Computed values

compound & case & functional & difference in zero-point energy between the transition state and the adsorbed state (TS minus adsorbed) [eV] & ΔZPE of the transition state relative to the separated reactants [eV] & ΔZPE of adsorption before reaction [eV] & difference in zero-point vibrational energy between the separated products and the separated reactants [eV] \\
\hline
β-phase ZrF$_4$(100) & ligand transfer F* + In(CH3)3 → CH3* + InF(CH3)2, which hands CH3 to a top Zr atom (originally bonded to 6 F), simulation cell with a 1.54 nm² cross-section parallel to the surface & r2SCAN+rVV10 & 0.00 & 0.09 & 0.09 & -0.02 \\